Calculations on the [Ru(C3H4N2)2(H2O)4]2+ cation in aqueous media (octahedral, singlet, ligand bound by 2 ring N, protonated at ring N ×2; ligand, in any protonation state: imidazole) with B3LYP-D4/C-PCM with no outer waters yield a Ru–N(ring) distance of 2.035 Å, a shortest bond distance between ruthenium and an aqua ligand of 2.140 Å and a longest Ru–OH2 bond length of 2.192 Å.